Simulation summary

| compound | symmetry | method | remark | enthalpy of formation [eV per atom] | observed |
|---|---|---|---|---|---|
| Hf3SnO8 | P4/mmm, tetragonal | r²SCAN | - | -3.18 | - |
| Sr2TiNbO6 | P4/mmm, tetragonal | GGA-PBEsol | - | -3.14 | - |
| GaAlO3 | R-3c | PBE+D3(BJ) | - | -2.42 | - |
| ZrMoCo6 | Pmm2, orthorhombic | WC | doubtful: it includes the strain energy of another functional's geometry | -0.09 | - |
| InGaPAs | R3m | MACE-MPA-0 (machine-learned potential) | - | -0.30 | - |
| cinnabar HgTe | - | r²SCAN | doubtful: it includes the strain energy of another functional's geometry | -0.14 | HgTe (F-43m): formation enthalpy -33.9 kJ/mol (298 K) |
| WC-type ZrTe | - | r²SCAN | doubtful: it includes the strain energy of another functional's geometry | -1.06 | - |
| CuZn6O7 | R3m, rhombohedral | MACE-MPA-0 (machine-learned potential) | - | -1.41 | - |
| HfMoCo4 | F-43m, cubic | GGA-PBEsol | - | -0.17 | - |
| TaW3Se5Te3 | Pm, monoclinic | LDA | doubtful: it includes the strain energy of another functional's geometry | -0.37 | - |
| GeTiO4 | Pmn2_1, orthorhombic | r²SCAN | doubtful: it includes the strain energy of another functional's geometry | -2.59 | - |
| In3GaSb2As2 | P-4m2 | GGA-PBEsol | - | -0.12 | - |
| TaWSe4 | P-6m2, hexagonal | GGA-PBE | doubtful: it includes the strain energy of another functional's geometry | -0.67 | - |
| W2Ta2Se7Te | Pm, monoclinic | PBE+D3(BJ) | - | -0.61 | - |
| HfTaW4 | F-43m, cubic | SevenNet-l3i5 (machine-learned potential) | - | -0.09 | - |
| ordered PbSe0.25S0.75 | P4/mmm, tetragonal | rev-vdW-DF2 | - | -0.63 | - |
| Cs2PtC2 | P-3m1, trigonal | PET-OMAD-S (machine-learned potential) | - | -0.05 | - |
| W6Fe2Co4B | Fd-3m | GGA-PBE | - | -0.07 | - |
| SbNbO4 | Cmmm, orthorhombic | GGA-PBE | doubtful: it includes the strain energy of another functional's geometry | -1.91 | - |
| CdZn2Te3 | P6_3mc, hexagonal | r²SCAN | - | -0.54 | - |
| CaFe3V4O12 | C2/m, monoclinic | PBE+U | - | -2.28 | - |
| PtPd2Ni5Si8 | Pm | GGA-PBEsol | - | -0.60 | - |
| Y4ZnAs4O | P-43m, cubic | GGA-PBEsol | - | -1.50 | - |
| ordered Hf0.5Zr0.5Si | Pmc2_1, orthorhombic | GGA-PBEsol | doubtful: it includes the strain energy of another functional's geometry | -0.98 | - |